zinc blende AlN with Ca on 8.33% of the cation sites and Hf on 8.33% of the cation sites, stress-free, one quasi-random Al40Ca4Hf4N48 cell by HSE06 on r2SCAN+rVV10 geometries (remark: not checked against measurements) -> relative energy with respect to the wurtzite phase 65.9 meV per formula unit
zinc-blende-type GaN alloyed with Dy at a cation fraction of 33.3%, zero external stress, random alloy modelled by one Ga32Dy16N48 SQS by DFT (LDA) (remark: not checked against measurements) -> relative energy with respect to the wurtzite phase 63.4 meV per formula unit
layered hexagonal (held flat) ZnO with Sr on 4.17% of the cation sites, stress-free, one quasi-random Zn46Sr2O48 cell by HSE06 on r2SCAN+rVV10 geometries (remark: not checked against measurements) -> relative energy with respect to the wurtzite phase 137.6 meV per formula unit
(Ca, Ti) co-doped layered hexagonal GaN with 12.5% Ca and 12.5% Ti on the cation sites, layers held flat, zero external stress, random alloy modelled by one Ga36Ca6Ti6N48 SQS by DFT (LDA) (remark: not checked against measurements) -> relative energy with respect to the wurtzite phase 281.3 meV per formula unit
zinc-blende-type AlN alloyed with Sc at a cation fraction of 25%, zero external stress, random alloy modelled by one Al36Sc12N48 SQS by DFT-r2SCAN (remark: not checked against measurements) -> relative energy with respect to the wurtzite phase 32.7 meV per formula unit
layered hexagonal (held flat) AlN with Zn on 12.5% of the cation sites and compensating vacancies on 4.17% of the N sites, stress-free, one quasi-random Al42Zn6N46 cell by r2SCAN+rVV10 (remark: not checked against measurements) -> relative energy with respect to the wurtzite phase 196.4 meV per formula unit
planar-constrained hexagonal h-AlN with 33.3% of the cations replaced by Yb, zero external stress, random alloy modelled by one Al32Yb16N48 SQS by r2SCAN+rVV10 (remark: not checked against measurements) -> relative energy with respect to the wurtzite phase 179.7 meV per formula unit
zinc-blende-type Al0.75Sc0.25N alloyed with Gd at a cation fraction of 12.5%, zero external stress, random alloy modelled by one Al30Sc12Gd6N48 SQS by DFT-PBEsol (remark: not checked against measurements) -> relative energy with respect to the wurtzite phase 107.9 meV per formula unit
zinc-blende-type AlN alloyed with Y at a cation fraction of 25%, zero external stress, random alloy modelled by one Al36Y12N48 SQS by DFT (LDA) (remark: not checked against measurements) -> relative energy with respect to the wurtzite phase 144.2 meV per formula unit
(Mg, Ta) co-doped layered hexagonal GaN with 33.3% Mg and 16.7% Ta on the cation sites, layers held flat, zero external stress, random alloy modelled by one Ga24Mg16Ta8N48 SQS by DFT-r2SCAN (remark: not checked against measurements) -> relative energy with respect to the wurtzite phase 123.2 meV per formula unit
zinc blende AlN co-doped with 12.5% Ca and 12.5% Ti on the cation sites, zero external stress, random alloy modelled by one Al36Ca6Ti6N48 SQS by DFT-r2SCAN (remark: not checked against measurements) -> relative energy with respect to the wurtzite phase 59.9 meV per formula unit
zinc blende Al0.83Sc0.17N with Ga on 50% of the cation sites, stress-free, one quasi-random Ga24Al16Sc8N48 cell by HSE06 on r2SCAN+rVV10 geometries (remark: not checked against measurements) -> relative energy with respect to the wurtzite phase 51.8 meV per formula unit
rocksalt-structured AlN with 4.17% of its cation sites taken by Ca and 4.17% by Zr, zero external stress, random alloy modelled by one Al44Ca2Zr2N48 SQS by DFT (LDA) (remark: the same calculation in r2SCAN+rVV10 missed its lab check) -> relative energy with respect to the wurtzite phase 190.2 meV per formula unit
layered hexagonal (held flat) GaN with Zn on 12.5% of the cation sites and Ti on 12.5% of the cation sites, stress-free, one quasi-random Ga36Zn6Ti6N48 cell by r2SCAN+rVV10 (remark: not checked against measurements) -> relative energy with respect to the wurtzite phase 330.5 meV per formula unit
sphalerite-type Al0.75Sc0.25N with Ti occupying 18.8% of the cation sublattice and compensating vacancies occupying 6.25% of it, zero external stress, random alloy modelled by one Al24Sc12Ti9N48 SQS by DFT-r2SCAN (remark: not checked against measurements) -> relative energy with respect to the wurtzite phase 118.1 meV per formula unit
rocksalt-structured GaN with 16.7% of its cation sites taken by Mg and 16.7% by Zr, zero external stress, random alloy modelled by one Ga32Mg8Zr8N48 SQS by HSE06 on r2SCAN+rVV10 geometries (remark: the same calculation in r2SCAN+rVV10 missed its lab check) -> relative energy with respect to the wurtzite phase 455.5 meV per formula unit